DFT results

We ran GGA-PBEsol on Zr2ZnN [R-3m] and found that its compression modulus is 135 GPa. We ran GGA-PBEsol on the (112̄0) surface plane of BiSnAuNi [P3m1, #156] (6.3-Å-thick slab) and found that its N(E) within ~0.2 eV of EF is 0.697 states/eV per atom. We ran PET-OMat-S (machine-learned potential) on a neutral vacancy on the Zn sublattice (3-fold site) in Zn₂GeSiN₄ [Pm, #6] (32-atom simulation cell, with respect to the elemental phases) and found that its formation energy E_f is 3.91 eV. We ran GGA-PBEsol on Zr substituting for Ti in Ti6Pt7Al16 [Fm-3m] (1 in 6) and found that its energy of substitution is -0.53 eV. We ran vdW-DF3-opt1 on neutral interstitial Cu in Zn₂HgCd₃Te₆ [P3m1, #156] (36-atom host supercell) and found that its calculated E_gap (HOMO-LUMO) is 0.000 eV. We ran BEEF-vdW on Nb at the Si position in wurtzite-derived zinc silicon nitride (1 in every 8 substituted) and found that its M_tot per cell is 0.999 μ_B and its largest single-site spin moment (m_max) is 0.687 μ_B. We ran rMS-RPBEl on LaNiBi [P63/mmc] and found that its N(E) within ~0.4 eV of EF is 0.552 states/eV per atom. We ran r²SCAN on the (010) surface plane of Ga₂SSeTe [Cc, #9] (6.9-Å-thick slab) and found that its VBM depth below vacuum is 5.65 eV. We ran LDA on V₇Ge [Pm3̄, #200] and found that its N(E) within ~0.4 eV of EF is 1.064 states/eV per atom. When Fe₂CaSiP [I4mm, #107] is calculated with PET-OMat-S (machine-learned potential), the c44 is 86.29 GPa, the νH is 0.181, the longitudinal sound velocity vl (polycrystalline) is 6.588 km s⁻¹, the transverse wave speed cT in a polycrystalline solid is 4.110 km s⁻¹ and the Debye temperature from elastic constants is 550.0 K. When Ti₃ScMg₂S₈ [R3̄m, #166] is calculated with r2SCAN+SOC (remark: doubtful: the average over energy may be far from the value at the Fermi level itself, and can even change the other way), the N(E) within ~0.4 eV of EF is 0.658 states/eV per atom. We ran rev-vdW-DF2 on SnTi₂ZrSe₈ [P2, #3] and found that its cell volume per atom is 23.8 Å3/atom.